First-principles data

- Zr4MnRh3 (P4/mmm, tetragonal), (110) surface plane, 6.8 Å film: r²SCAN+rVV10 total magnetic moment per atom 0.31 μ_B/atom
- Ru4FeGa5 (P4/mmm, tetragonal), (110) surface plane, 8.4 Å film: GGA-PBEsol total magnetic moment per atom 0.23 μ_B/atom
- MnPtF6 (R-3, rhombohedral), (10-10) surface plane, 4.5 Å film: r²SCAN+rVV10 (remark: not the ground state) total magnetic moment per atom 0.46 μ_B/atom
- HfMoO4 (Cmmm, orthorhombic), (100) surface plane, 6.7 Å film: r²SCAN total magnetic moment per atom 0.33 μ_B/atom
- TaCo2In (Fm-3m, cubic): PBEsol+SOC total magnetic moment per atom 0.49 μ_B/atom
- CaMnCl4 (P2/m, monoclinic), nanosheet, 1 layer: optB86b-vdW+U total magnetic moment per atom 0.83 μ_B/atom
- LaMn2SiN (Cmcm, orthorhombic), (100) surface plane, 3.8 Å film: HSE (remark: not the ground state) total magnetic moment per atom 1.48 μ_B/atom
- IrPtCo6Ni2 (Pm, monoclinic): HSE total magnetic moment per atom 1.44 μ_B/atom
- HfZrVSe6 (R3, rhombohedral): r²SCAN+D3(BJ)-ATM total magnetic moment per atom 0.13 μ_B/atom
- Sc2FeSi2 (C2/m, monoclinic), (010) surface plane, 5.9 Å film: r²SCAN total magnetic moment per atom 0.35 μ_B/atom
- Co (P6/mmm, hexagonal), (0001) surface plane, 10.4 Å film: r²SCAN total magnetic moment per atom 1.79 μ_B/atom
- CoAuIn (P3m1, trigonal), (11-20) surface plane, 4.4 Å film: r²SCAN total magnetic moment per atom 0.63 μ_B/atom